Computed values

cubic NbCoNiAl (F-43m, cubic) by DFT-PBEsol => elastic constant C12 189.6 GPa, elastic constant C44 85.80 GPa, largest spin moment on one atom 0.510 μB, Poisson's ratio (Hill average) 0.389, longitudinal speed of sound in a polycrystal 5.918 km/s, transverse speed of sound in a polycrystal 2.522 km/s
FePtCu2 (P4mm) by DFT-PBEsol => elastic constant C12 104.4 GPa, elastic constant C13 167.0 GPa, elastic constant C33 220.2 GPa, elastic constant C44 119.9 GPa, largest spin moment on one atom 2.732 μB, Poisson's ratio (Hill average) 0.319
MnPb2 (I4/mcm) by DFT (LDA) (remark: not the ground state) => elastic constant C12 32.08 GPa, elastic constant C13 33.93 GPa, elastic constant C33 85.49 GPa, elastic constant C44 25.92 GPa, highest zone-centre vibration of the computed cell 182.8 cm⁻¹, Poisson's ratio (Hill average) 0.270
rhombohedral LaCo2Al (R-3m, rhombohedral) by DFT-PBEsol (remark: doubtful: it relaxed to a cell whose proportions differ from the given one's by over 8%) => elastic constant C12 76.61 GPa, elastic constant C13 49.41 GPa, elastic constant C33 127.2 GPa, elastic constant C44 26.52 GPa, largest spin moment on one atom 0.554 μB, Poisson's ratio (Hill average) 0.312